[r²SCAN] Y4Pt3Si (Pmm2): ΔE_f = -1.22 eV per atom